How well do first-principles methods describe RbCoO2 (Pbca)?

Density. In the lab it is 4.46 g/cm³ (orthorhombic, powder, directly measured, not X-ray density). Calculations give 4.47 g/cm³ with r²SCAN+U.